{"formula": "InGaZnO4 (IGZO)", "sg": "P2/m, #10", "case": "Hf-vacancy pair (Hf_In–V_O), with its cations ordered, on the In site with 6 O neighbours at a mean 2.19 Å and the O site with 3 In + 1 Zn neighbours at a mean 2.12 Å, net spin 1 μB at charge +2 and 0 μB at charge +1, in a metastable form at charge +2", "xc": "HISS", "remark": "one charge is never the lowest (negative U); the pair isn't bound at some charges", "generalised configuration coordinate offset ΔQ between the +2 and +1 charge states [amu^½ Å]": 6.06, "ΔR_max between charge states +2 and +1 [Å]": 0.62}
{"formula": "clean Ru(0001)", "case": "reaction C2H5O* → C2H4O + H* at a full inhibitor layer of ethanol (bound by EtOH → C2H5O* + ½ H2; 5.7 per nm²), 1.57 nm² cell", "xc": "RPBE//r²SCAN+rVV10", "remark": "r2SCAN+rVV10 missed its lab check on layers' densities and losses", "kinetic barrier [eV]": 0.68, "reaction energy to the adsorbed products [eV]": 0.16, "energy of reaction to the separated products [eV]": 0.04, "desorption energy of the gaseous by-product [eV]": -0.11}
{"formula": "polar orthorhombic (Pca21) HfO2 with Yb on 12.5% of the cation sites and compensating vacancies on 3.12% of the O sites", "case": "stress-free, one quasi-random Hf28Yb4O62 cell, lowest unconstrained path found for polarization reversal in 32 formula units", "xc": "HSE06 on r²SCAN+rVV10 geometries", "remark": "not checked against measurements", "polarization switching barrier [meV per formula unit]": 31.8}
{"formula": "the gas-phase dissociation InHEt2⁻ → InEt2 + H⁻", "xc": "ωB97M-V//ωB97X-D3(BJ)", "remark": "not checked against measurements", "dissociation energy at 0 K [eV]": 2.61}
{"formula": "OH-terminated α-Al2O3(0001) with 15.3 bridging OH nm⁻²", "case": "band of the Al-O stretch of OH bonded to two Al and Hf (mixed with the motion of the slab's own bonds; skeletal bend at Al bonded to six O; one mode per cell) at the reacting site before the step O-HfCl3* + H2O → O-HfCl2(OH)* + HCl (earlier: HfCl4 binds at O-H and loses Cl as HCl), 1.4 nm² cell", "xc": "r²SCAN+rVV10", "remark": "not checked against measurements; less sure, as it couples to atoms that were held", "IR intensity per cell with the field normal to the surface [km/mol]": 12}
{"formula": "substitutional F at the O site in a-InGaZnO with In:Ga:Zn = 5:1:3", "case": "at an O site originally bonded to Zn at 2.06 Å, In at 2.09 Å, In at 2.12 Å, In at 2.46 Å, Fermi level at the conduction band minimum, against ½F2 and ½O2", "xc": "DFT-r2SCAN", "remark": "a learned potential made the glass; not checked against measurements; one site in one model", "energy required to form the defect in charge state +1 [eV]": -1.59}
{"formula": "the reaction cyclo[C(CHCH3)CCHCHCH]* → cyclo[C(CCH3)CCHCHCH]* + H* on Si-terminated NiSi2(111)", "xc": "harmonic transition-state theory on RPBE//rev-vdW-DF2", "log10(kf/s⁻¹) at 200 °C": 2.1, "log10(kf/s⁻¹) at 300 °C": 4.0, "log10(kf/s⁻¹) at 400 °C": 5.4, "lg(k_rev/s⁻¹) at 300 °C, site-normalised, unit coverages": 5.7}
{"formula": "gaseous TiCpH⁻", "case": "quartet, anion of: (cyclopentadienyl)hydridotitanium", "xc": "ωB97M-V//ωB97X-D3(BJ)", "remark": "the doublet is spin-contaminated, so the true gap may differ much; a ground state's spin is unsure; more diffuse functions might bind the anion more", "electronic spin-state splitting E_doublet − E_quartet [eV]": 0.12}
{"formula": "wurtzite Al0.67Sc0.33N with 12.5% Gd on the cation sublattice", "case": "stress-free, one quasi-random Al26Sc16Gd6N48 cell", "xc": "DFT-HSE06", "remark": "not checked against measurements", "lattice constant a [Å]": 3.369, "c-axis lattice constant [Å]": 5.045}
{"formula": "Ta at the coincidence interface of Ru(0001) with Ta-terminated WC-type TaN(0001)", "case": "one solute atom per 1.01 nm², matched at 16:13 surface cells, rotated by 13.9°, TaN strained by 2.2% and 2.2%", "xc": "DFT-r2SCAN", "remark": "not checked against measurements; an idealized interface, with no sites tried inside the TaN; the host has moments that may be an artifact; the conductor would break within itself first", "surface segregation energy, substitutional solute in bulk Ru to the Ru fracture surface, negative if bound [eV]": -0.54}
{"formula": "gas-phase reaction MnEt(CO)5 → MnEt(CO)4 + CO", "xc": "PBE0-D3(BJ)", "remark": "this method missed its lab check", "bond dissociation energy at 298 K (as an enthalpy) [kJ mol⁻¹]": 102.3, "ΔS of reaction at T = 298 K and p = 1 bar [J/(mol K)]": 142}
{"formula": "clean W(110)", "case": "reaction [C2H5O]* + Hf(OtBu)4 → OtBu* + [C2H5O]Hf(OtBu)3 (Hf(OtBu)4 = tetrakis(tert-butoxo)hafnium) at a full inhibitor layer of ethanol (bound by EtOH → C2H5O* + ½ H2; 6.7 per nm²), 1.48 nm² cell, gas at 10 Pa", "xc": "transition-state theory on rev-vdW-DF2//r²SCAN+rVV10", "remark": "not checked against measurements; from a constrained structure, not a true saddle; with estimated vibrations", "base-10 logarithm of the unimolecular rate constant from the adsorbed state in s⁻¹ at 250 °C": -42.5}
{"formula": "gaseous TeF5", "case": "name: tellurium pentafluoride", "xc": "ωB97M-V without VV10//ωB97X-D3(BJ)", "net dipole moment [D]": 1.64}
{"formula": "ZnMe2 adsorbed on bare Ir(111)", "case": "coverage 0.98 per nm², reacted: split into ZnCH3 (on Ir) and CH3 (on Ir), 1 Zn-C bond opened", "xc": "r²SCAN+rVV10", "remark": "this method missed its lab check", "reactive adsorption energy from the gas (negative if exothermic) [eV]": -2.38}
{"formula": "a free-standing (010) film of 6 cation layers cut from monoclinic (P21/c) HfO2", "case": "with 2 × (O replaced by NH) on each face per 26 Å² cell", "xc": "r²SCAN on r²SCAN+rVV10 geometries", "remark": "not checked against measurements; sensitive to the arrangement of H", "absolute difference in E_vac between the top and bottom surfaces [eV]": 0.00}
{"formula": "oxidative addition RhCl(CO)(g) + NH3(g) → RhH(NH2)Cl(CO)(g)", "xc": "PW6B95-D3(BJ)//ωB97X-D3(BJ)", "remark": "the same calculation in ωB97M-V missed its lab check on activation energies", "ΔH‡(298 K) relative to separated reactants on the singlet surface [kJ mol⁻¹]": 34.8}
{"formula": "Cu2O(100) slab with 5.6 bridge-bonded OH per nm² (native Cu oxide model)", "case": "reaction Ru(tmm)(CO)3 → Ru(tmm)(CO)2* + CO (Ru(tmm)(CO)3 = tricarbonyl(trimethylenemethane)ruthenium) at a full inhibitor layer of (dimethylamino)trimethylsilane (bound by SiMe3(NMe2) + H* → SiC3H9* + C2H7N; 2.8 per nm²), less one molecule per cell,, 1.43 nm² cell, gas at 10 Pa", "xc": "transition-state theory on HSE06-D3(BJ)//r²SCAN+rVV10", "remark": "not checked against measurements; with estimated vibrations", "Arrhenius activation energy of the reaction from the adsorbed state at 250 °C [eV]": 2.26, "base-10 logarithm of the unimolecular rate constant from the adsorbed state in s⁻¹ at 250 °C": -9.9, "log10 of the rate constant of the reverse reaction in s⁻¹ at 250 °C": 8.2, "log10 γ (γ = reaction probability per collision) at 250 °C": -20.7}
{"formula": "InP", "sg": "F-43m", "case": "coherent twin boundary on (111), a rotation twin, under 2% compressive biaxial strain in the plane", "xc": "HSE06 on r²SCAN geometries", "electron potential-energy step across the fault, towards the cation face [eV]": 0.010}
{"formula": "an isolated pair of neutral F and Al atoms", "case": "lowest electronic state found, classical scattering by the repulsive part of the potential, by centre-of-mass energy", "xc": "scalar-relativistic LDA", "remark": "not checked against measurements", "cross section for momentum transfer at an energy of 100 eV [Å²]": 2.08, "cross section for momentum transfer at an energy of 300 eV [Å²]": 1.09, "cross section for momentum transfer at an energy of 1000 eV [Å²]": 0.451, "cross section for momentum transfer at an energy of 3000 eV [Å²]": 0.180}
{"formula": "gas-phase reaction AsH2(hmds) → AsH + SiMe3(NHSiMe3)", "case": "hmds: bis(trimethylsilyl)amido", "xc": "ωB97M-V//PBE0-D3(BJ)", "remark": "not checked against measurements", "enthalpy of reaction at 298 K [kJ mol⁻¹]": 116.6, "ΔG_rxn at 298 K and 1 bar [kJ mol⁻¹]": 67, "ΔG_rxn at 500 K and 1 bar [kJ mol⁻¹]": 33, "ΔG_rxn at 700 K and 1 bar [kJ mol⁻¹]": 0.0}
{"formula": "gas-phase reaction Ir(Me-amd)(cod) + H2 → IrH(cod) + HMe-amd", "case": "Me-amd: N,N'-dimethylacetamidinato, cod: 1,5-cyclooctadiene", "xc": "r²SCAN-D4//PBE0-D3(BJ)", "remark": "not checked against measurements", "enthalpy of reaction at 298 K [kJ mol⁻¹]": 165.6}
{"formula": "a free-standing (100) film of 6 cation layers cut from rutile (P42/mnm) TiO2", "case": "at +2% biaxial strain, bare", "xc": "r²SCAN+rVV10", "remark": "this method missed its lab check", "deviation of the cation interplanar spacing d_1,2 from its bulk value (planes indexed from the surface, averaged over the two film surfaces) [%]": -1.1, "deviation of the cation interplanar spacing d_2,3 from its bulk value (planes indexed from the surface, averaged over the two film surfaces) [%]": 2.0, "deviation of the cation interplanar spacing d_3,4 from its bulk value (planes indexed from the surface, averaged over the two film surfaces) [%]": -0.5}
{"formula": "wurtzite aluminum nitride", "case": "Ca substituting for Al (Ca_Al), charge -1, no free-carrier scattering, averaged over directions", "xc": "r²SCAN + T-matrix and Boltzmann transport", "remark": "this method missed its lab check on dopants that give free carriers; the defect's scattering is probably a little low", "defect concentration for a 10% reduction in lattice thermal conductivity at room temperature [cm⁻³]": 4.6e+18, "defect concentration for a 50% reduction in lattice thermal conductivity at room temperature [cm⁻³]": 8.3e+19}
{"formula": "single gas-phase pair of neutral Cu and Bi atoms", "case": "lowest electronic state found, relative to the separate atoms", "xc": "scalar-relativistic MP2", "remark": "not checked against measurements; lacks spin-orbit coupling, which matters here", "interaction potential at an internuclear distance of 1.8 Å [eV]": 3.210, "interaction potential at an internuclear distance of 2 Å [eV]": -0.144, "interaction potential at an internuclear distance of 2.2 Å [eV]": -1.381}
{"formula": "a-In–Ga–Zn–O with cation ratio In:Ga:Zn = 1:2:1", "case": "In atom (bonded to 5 O; to 6 O without the defect; 3.71 Å from the defect) at an O vacancy holding one H (charge +1; as H on metal; the missing O was bonded to 3 In and 1 Ga; nearest metals In at 1.9 Å, In at 2.5 Å, In at 2.6 Å, Ga at 2.7 Å and Zn at 3.0 Å)", "xc": "DFT-r2SCAN", "remark": "not checked against measurements; a learned potential made the glass; includes a lasting rearrangement of the glass; without the cell's charged background, about 0.2 eV higher per unit of positive charge; with the core hole its sign may differ", "In 1s binding energy shift without final-state effects, relative to the In average in the defect-free film [eV]": 0.19, "defect-induced initial-state shift in the In 1s binding energy of the same atom [eV]": -0.10}
{"formula": "gas-phase dissociative ionization e⁻ + (CH2SiCl2)2 → C2H4Cl3Si2⁺ (SMILES Cl[Si]1C[Si](Cl)(Cl)C1) (rearranged) + Cl + 2 e⁻", "case": "parent molecule: 1,1,3,3-tetrachloro-1,3-disilacyclobutane", "xc": "PBE0-D3(BJ)//ωB97X-D3(BJ)", "remark": "not checked against measurements", "thermochemical threshold at 0 K [eV]": 11.86}
{"formula": "the gas-phase ligand exchange MoO2I2 + SiH2Cl2 → MoO2ClI + SiH2ClI", "xc": "transition-state theory with Eckart tunneling on r²SCAN-D4//ωB97X-D3(BJ)", "remark": "not checked against measurements", "log10 of the bimolecular rate constant in cm³/(molecule·s) at 100 °C (high-pressure limit)": -30.7, "log10 of the bimolecular rate constant in cm³/(molecule·s) at 200 °C (high-pressure limit)": -27.4, "log10 of the bimolecular rate constant in cm³/(molecule·s) at 300 °C (high-pressure limit)": -25.2, "log10 of the bimolecular rate constant in cm³/(molecule·s) at 400 °C (high-pressure limit)": -23.7}
{"formula": "the gas-phase dissociative ionization e⁻ + MoCl3I → MoCl2I⁺ + Cl + 2 e⁻", "xc": "CCSD(T)//ωB97X-D3(BJ)", "remark": "not checked against measurements; some of this molecule's thresholds have a large triples correction", "thermochemical threshold at 0 K [eV]": 12.04}
{"formula": "MgAl2O4 (magnesium aluminum oxide)", "sg": "Fd-3m, #227", "case": "cleavage along the (311) plane, spinel structure, a cut that shares one atomic plane's atoms between the two sides, with O outermost on both sides", "xc": "PBEsol on rescaled r²SCAN geometries", "remark": "not checked against measurements; may depend on the slab's thickness", "relaxed cleavage energy (sum over both faces, 1×1 cell) [J m-2]": 3.89}
{"formula": "α-cristobalite SiO2(101) surface with 4.9 single silanol groups per nm²", "case": "Cl atom (in Cl3Zr; bonded to Zr; accepting an H bond from O; one of 3 alike) of the adsorbed product of the step O-SiMe3* + ZrCl4 → O-ZrCl3* + SiMe3Cl (earlier: SiMe3(NMe2) binds at O-H and loses NMe2 as HNMe2), coverage 0.61 per nm²", "xc": "r²SCAN+rVV10", "remark": "the product may have lower forms", "d_Cl-Zr [Å]": 2.41, "length of the hydrogen bond accepted from oxygen, measured between H and the acceptor [Å]": 2.25, "z − z(top heavy atom of the adsorbate-free surface) [Å]": 1.5}
{"formula": "a-InZnO (In:Zn = 1:3)", "case": "O atom (neighbours Zn at 2.08 Å (which has 5 O), Zn at 2.09 Å (5 O), In at 2.10 Å (5 O), In at 2.12 Å (5 O)), defect-free, quenched sample 2", "xc": "DFT-r2SCAN", "remark": "not checked against measurements; a learned potential made the glass", "O 1s binding energy shift without final-state effects, relative to the O average in the defect-free film [eV]": -0.34}
{"formula": "oxygen at the coincidence-lattice interface between the (110) face of Mo and the (0001) face of Ru", "case": "one solute atom per 1.05 nm², matched at 15:16 surface cells, rotated by 24.7°, Ru strained by 3% and 0.9%", "xc": "RPBE", "remark": "not checked against measurements; an idealized interface, with no sites tried inside the Ru", "E_seg at the most stable segregation site, relative to an interstitial site in bulk Mo (negative if bound) [eV]": -0.97}